Calculations on hexagonal BiPO₄ [#152] with r2SCAN+rVV10 yield a shear modulus of elasticity of 45 GPa and a Young's modulus of elasticity of 112 GPa. Calculations on Pt3Cu3Al2 [Pmmm] with r²SCAN yield a shear modulus of elasticity of 82 GPa and a Young's modulus of elasticity of 216 GPa. With r2SCAN+rVV10, we obtain for HgZnS₂ [#160] a shear modulus of elasticity of 21 GPa and a Young's modulus of elasticity of 57 GPa. With r2SCAN+rVV10, we obtain for LiSrB3S6 [Cc] a shear modulus of elasticity of 12 GPa and a Young's modulus of elasticity of 31 GPa. With r2SCAN+rVV10, we obtain for HfTeO5 [C2/c] a shear modulus of elasticity of 113 GPa and a Young's modulus of elasticity of 289 GPa. With r²SCAN, we obtain for CaLaScSi₂ [#127] a shear modulus of elasticity of 49 GPa and a Young's modulus of elasticity of 117 GPa. With r2SCAN+rVV10, we obtain for Sr2Al2SiO7 [P21] a shear modulus of elasticity of 58 GPa and a Young's modulus of elasticity of 147 GPa. Calculations on Ag2CdSnSeS3 [Cm] with r²SCAN yield a shear modulus of elasticity of 14 GPa and a Young's modulus of elasticity of 39 GPa. With r2SCAN+U, we obtain for MgNi7Al16O32 [Cm] a shear modulus of elasticity of 59 GPa and a Young's modulus of elasticity of 160 GPa. With r²SCAN, we obtain for Li₆ZnGa₂ [#63] a shear modulus of elasticity of 23 GPa and a Young's modulus of elasticity of 56 GPa. Calculations on Ti5MnCo6 [Immm] with r²SCAN yield a shear modulus of elasticity of 97 GPa and a Young's modulus of elasticity of 243 GPa. Calculations on Au₄Sn [#12] with r2SCAN+rVV10 yield a shear modulus of elasticity of 14 GPa and a Young's modulus of elasticity of 41 GPa. Calculations on Ni₂PdTe₄ [#227] with r²SCAN yield a shear modulus of elasticity of 24 GPa and a Young's modulus of elasticity of 65 GPa. Calculations on Ta3Ga [P42/n] with r²SCAN yield a shear modulus of elasticity of 80 GPa and a Young's modulus of elasticity of 211 GPa. With PBEsol, we obtain for LaMn₂Si₂ [#139] a shear modulus of elasticity of 65 GPa and a Young's modulus of elasticity of 166 GPa. With r²SCAN, we obtain for Ti₅TaC₅ [#8] a shear modulus of elasticity of 175 GPa and a Young's modulus of elasticity of 416 GPa.